Simulation summary

Formula	Space group	Case	Theory	Average volume per atom [A^3/atom]
IBrCl₂	P1̄	at 4 GPa	HSE06+D3	26.7
LaIr2SiAs	I4mm	-	PET-OMAD-S (machine-learned potential)	17.7